DFT results

substitutional hydrogen on an oxygen site (H_O) in amorphous InGaZnO4, Zn–H–Zn bridge in charge state -1, bonds of 1.62 and 1.70 Å, min. H···O separation 2.63 Å
functional: r2SCAN
remark: a learned potential made the glass; this method's wavenumbers just missed their lab check
ω_max of H (harmonic): 1758 cm⁻¹
H Bader charge: -0.44 e

H_O (one H on an O site) in amorphous In-Ga-Zn oxide with In:Ga:Zn = 1:1:4, q = +1, H–In = 1.80 Å, H–Zn = 1.95 Å, nearest O at 2.60 Å from H
functional: r2SCAN
remark: a learned potential made the glass; this method's wavenumbers just missed their lab check
ω_max of H (harmonic): 1518 cm⁻¹
H Bader charge: -0.41 e

interstitial H in amorphous In-Ga-Zn oxide (In:Ga:Zn = 3:1:1), charge -1, with H bonded to Ga at 1.76 Å, In at 1.88 Å, and 2.47 Å from the nearest O
functional: r2SCAN
remark: a learned potential made the glass; this method's wavenumbers just missed their lab check
ω_max of H (harmonic): 1478 cm⁻¹
H Bader charge: -0.45 e

an O vacancy holding one H in amorphous In-Ga-Zn oxide (In:Ga:Zn = 3:2:1), charge +1, with H bonded to In at 1.85 Å, In at 2.12 Å, and 2.67 Å from the nearest O
functional: r2SCAN
remark: a learned potential made the glass; this method's wavenumbers just missed their lab check
ω_max of H (harmonic): 1423 cm⁻¹
H Bader charge: -0.46 e

H_O (one H on an O site) in amorphous In-Ga-Zn oxide with In:Ga:Zn = 4:2:3, q = -1, H–Ga = 1.59 Å, H–In = 2.18 Å, nearest O at 2.45 Å from H
functional: r2SCAN
remark: a learned potential made the glass; this method's wavenumbers just missed their lab check
ω_max of H (harmonic): 1766 cm⁻¹
H Bader charge: -0.49 e

interstitial H in amorphous In-Ga-Zn-O with an In:Ga:Zn atomic ratio of 10:1:1, In–H–In bridge in charge state -1, bonds of 1.80 and 1.83 Å, min. H···O separation 2.59 Å
functional: r2SCAN
remark: a learned potential made the glass; this method's wavenumbers just missed their lab check
ω_max of H (harmonic): 1918 cm⁻¹
H Bader charge: -0.44 e

interstitial H in amorphous In-Ga-Zn-O with an In:Ga:Zn atomic ratio of 2:1:1, In–H–In bridge in charge state -1, bonds of 1.84 and 2.42 Å, min. H···O separation 2.73 Å
functional: r2SCAN
remark: a learned potential made the glass; this method's wavenumbers just missed their lab check
ω_max of H (harmonic): 1298 cm⁻¹
H Bader charge: -0.43 e

H_O (one H on an O site) in amorphous In-Ga-Zn oxide with In:Ga:Zn = 1:2:1, q = -1, H–Zn = 1.73 Å, H–In = 1.97 Å, nearest O at 2.78 Å from H
functional: r2SCAN
remark: a learned potential made the glass; this method's wavenumbers just missed their lab check
ω_max of H (harmonic): 1366 cm⁻¹
H Bader charge: -0.48 e

O vacancy holding one H in amorphous In-Ga-Sn-Zn oxide (In:Ga:Sn:Zn = 2:1:1:2), q = -1, H–Ga = 1.72 Å, H–In = 2.07 Å, nearest O at 2.55 Å from H
functional: r2SCAN
remark: a learned potential made the glass; this method's wavenumbers just missed their lab check
ω_max of H (harmonic): 1311 cm⁻¹
H Bader charge: -0.50 e

H_O (one H on an O site) in amorphous In-Sn-Zn oxide with In:Sn:Zn = 3:1:2, defect charge -1, three Zn–H bonds of 1.73, 1.75 and 1.92 Å, nearest O at 2.80 Å from H
functional: r2SCAN
remark: a learned potential made the glass; this method's wavenumbers just missed their lab check
ω_max of H (harmonic): 1419 cm⁻¹
H Bader charge: -0.48 e

interstitial H in amorphous In-Ga-Zn-O with an In:Ga:Zn atomic ratio of 1:3:6, charge -1, with H bonded to Zn at 1.67 Å, Ga at 1.92 Å, Zn at 2.11 Å, and 2.25 Å from the nearest O
functional: r2SCAN
remark: a learned potential made the glass; this method's wavenumbers just missed their lab check
ω_max of H (harmonic): 1633 cm⁻¹
H Bader charge: -0.51 e

an O vacancy holding one H in amorphous In-Ga-Zn oxide (In:Ga:Zn = 1:3:2), charge +1, with H bonded to Ga at 1.62 Å, and 2.45 Å from the nearest O
functional: r2SCAN
remark: a learned potential made the glass; this method's wavenumbers just missed their lab check
ω_max of H (harmonic): 1648 cm⁻¹
H Bader charge: -0.48 e

interstitial H in amorphous In-Ga-Zn-O with an In:Ga:Zn atomic ratio of 1:4:1, q = -1, H–Zn = 1.67 Å, H–In = 1.82 Å, nearest O at 2.44 Å from H
functional: r2SCAN
remark: a learned potential made the glass; this method's wavenumbers just missed their lab check
ω_max of H (harmonic): 1815 cm⁻¹
H Bader charge: -0.44 e

O vacancy with one H inside, in amorphous InZnO (cation ratio In:Zn = 1:2), Zn–H–Zn bridge in charge state +1, bonds of 1.66 and 1.67 Å, min. H···O separation 2.50 Å
functional: r2SCAN
remark: a learned potential made the glass; this method's wavenumbers just missed their lab check
ω_max of H (harmonic): 1631 cm⁻¹
H Bader charge: -0.44 e

O vacancy with one H inside, in amorphous InGaO (cation ratio In:Ga = 3:1), In–H–In bridge in charge state +1, bonds of 1.92 and 2.14 Å, min. H···O separation 2.52 Å
functional: r2SCAN
remark: a learned potential made the glass; this method's wavenumbers just missed their lab check
ω_max of H (harmonic): 1234 cm⁻¹
H Bader charge: -0.49 e

interstitial H in amorphous In-Ga oxide (In:Ga = 1:1), charge -1, with H bonded to Ga at 1.61 Å, Ga at 1.97 Å, and 2.42 Å from the nearest O
functional: r2SCAN
remark: a learned potential made the glass; this method's wavenumbers just missed their lab check
ω_max of H (harmonic): 1713 cm⁻¹
H Bader charge: -0.45 e

O vacancy with one H inside, in amorphous InZnO (cation ratio In:Zn = 5:1), In–H–In bridge in charge state -1, bonds of 1.75 and 2.21 Å, min. H···O separation 2.79 Å
functional: r2SCAN
remark: a learned potential made the glass; this method's wavenumbers just missed their lab check
ω_max of H (harmonic): 1626 cm⁻¹
H Bader charge: -0.42 e

O vacancy with one H inside, in amorphous GaZnO (cation ratio Ga:Zn = 1:5), Zn–H–Zn bridge in charge state -1, bonds of 1.77 and 1.80 Å, min. H···O separation 2.60 Å
functional: r2SCAN
remark: a learned potential made the glass; this method's wavenumbers just missed their lab check
ω_max of H (harmonic): 1071 cm⁻¹
H Bader charge: -0.46 e

H_O (one H on an O site) in amorphous In-Ga-Zn oxide with In:Ga:Zn = 1:1:2, q = +1, H–In = 1.81 Å, H–Zn = 1.82 Å, nearest O at 2.92 Å from H
functional: r2SCAN
remark: a learned potential made the glass; this method's wavenumbers just missed their lab check
ω_max of H (harmonic): 1515 cm⁻¹
H Bader charge: -0.41 e

substitutional hydrogen on an oxygen site (H_O) in amorphous Ga2O3, Ga–H–Ga bridge in charge state +1, bonds of 1.62 and 1.92 Å, min. H···O separation 2.38 Å
functional: r2SCAN
remark: a learned potential made the glass; this method's wavenumbers just missed their lab check
ω_max of H (harmonic): 1666 cm⁻¹
H Bader charge: -0.46 e

O vacancy with one H inside, in amorphous InZnO (cation ratio In:Zn = 1:1), defect charge state -1, H forming bonds of 1.83 Å with Zn and of 1.95 and 2.00 Å with In, minimum H–O separation 2.36 Å
functional: r2SCAN
remark: a learned potential made the glass; this method's wavenumbers just missed their lab check
ω_max of H (harmonic): 1306 cm⁻¹
H Bader charge: -0.47 e

O vacancy with one H inside, in amorphous GaZnO (cation ratio Ga:Zn = 1:2), q = -1, H–Ga = 1.58 Å, H–Zn = 1.89 Å, nearest O at 2.60 Å from H
functional: r2SCAN
remark: a learned potential made the glass; this method's wavenumbers just missed their lab check
ω_max of H (harmonic): 1848 cm⁻¹
H Bader charge: -0.46 e

H_O (one H on an O site) in amorphous In-Ga-Zn oxide with In:Ga:Zn = 2:1:3, In–H–In bridge in charge state +1, bonds of 1.97 and 2.04 Å, min. H···O separation 2.52 Å
functional: r2SCAN
remark: a learned potential made the glass; this method's wavenumbers just missed their lab check
ω_max of H (harmonic): 1221 cm⁻¹
H Bader charge: -0.50 e

interstitial H in amorphous In-Ga-Zn-O with an In:Ga:Zn atomic ratio of 3:1:2, Zn–H–Zn bridge in charge state -1, bonds of 1.63 and 1.67 Å, min. H···O separation 2.60 Å
functional: r2SCAN
remark: a learned potential made the glass; this method's wavenumbers just missed their lab check
ω_max of H (harmonic): 1712 cm⁻¹
H Bader charge: -0.44 e

O vacancy with one H inside, in amorphous GaZnO (cation ratio Ga:Zn = 2:1), Ga–H–Ga bridge in charge state -1, bonds of 1.72 and 1.73 Å, min. H···O separation 2.73 Å
functional: r2SCAN
remark: a learned potential made the glass; this method's wavenumbers just missed their lab check
ω_max of H (harmonic): 1526 cm⁻¹
H Bader charge: -0.46 e

H_O (one H on an O site) in amorphous In-Ga-Zn oxide with In:Ga:Zn = 2:1:2, In–H–In bridge in charge state +1, bonds of 1.81 and 1.94 Å, min. H···O separation 2.63 Å
functional: r2SCAN
remark: a learned potential made the glass; this method's wavenumbers just missed their lab check
ω_max of H (harmonic): 1733 cm⁻¹
H Bader charge: -0.45 e

interstitial H in amorphous In-W oxide (In:W = 5:1), charge -1, with H bonded to In at 1.83 Å, In at 2.26 Å, and 2.69 Å from the nearest O
functional: r2SCAN
remark: a learned potential made the glass; this method's wavenumbers just missed their lab check
ω_max of H (harmonic): 1406 cm⁻¹
H Bader charge: -0.44 e

O vacancy with one H inside, in amorphous InZnO (cation ratio In:Zn = 2:1), In–H–In bridge in charge state +1, bonds of 1.81 and 2.12 Å, min. H···O separation 2.76 Å
functional: r2SCAN
remark: a learned potential made the glass; this method's wavenumbers just missed their lab check
ω_max of H (harmonic): 1489 cm⁻¹
H Bader charge: -0.41 e

H_O (one H on an O site) in amorphous In-Ga-Zn oxide with In:Ga:Zn = 4:1:1, q = -1, H–Zn = 1.73 Å, H–Ga = 1.74 Å, nearest O at 2.52 Å from H
functional: r2SCAN
remark: a learned potential made the glass; this method's wavenumbers just missed their lab check
ω_max of H (harmonic): 1492 cm⁻¹
H Bader charge: -0.51 e

H interstitial in amorphous In-Ga-O (In:Ga = 2:1), In–H–In bridge in charge state -1, bonds of 1.76 and 2.22 Å, min. H···O separation 2.16 Å
functional: r2SCAN
remark: a learned potential made the glass; this method's wavenumbers just missed their lab check
ω_max of H (harmonic): 1729 cm⁻¹
H Bader charge: -0.45 e

an O vacancy holding one H in amorphous In-Zn oxide (In:Zn = 1:3), charge +1, with H bonded to Zn at 1.65 Å, Zn at 1.78 Å, and 2.70 Å from the nearest O
functional: r2SCAN
remark: a learned potential made the glass; this method's wavenumbers just missed their lab check
ω_max of H (harmonic): 1335 cm⁻¹
H Bader charge: -0.43 e

H interstitial in amorphous In-Zn-O (In:Zn = 1:5), charge: -1, H–In bond: 1.77 Å, nearest O to H: 2.62 Å
functional: r2SCAN
remark: a learned potential made the glass; this method's wavenumbers just missed their lab check
ω_max of H (harmonic): 1572 cm⁻¹
H Bader charge: -0.40 e